Calculated properties

rVV10 predicts that a sheet of Mo2Se3Te in C2/m (2 layers) has an electron effective mass m* of 0.66 m_e.
GGA-PBEsol predicts that the (111) surface of L12 Ni3Sn in Pm-3m (4.2 Å film) has a surface energy of 1.61 J m⁻².
r²SCAN gives a nanosheet of cobalt(II) fluorosulfate in No. 147 (2-layer) an orientationally averaged effective hole mass (harmonic average) of 5.403 m_e and a maximum local spin moment of 2.687 Bohr magnetons.
r2SCAN-L gives Sr2PbO4-type cadmium stannate a calculated widest band gap in the vicinity of the Fermi level of 0.843 eV and a calculated energy gap between occupied and unoccupied states of 0.843 eV.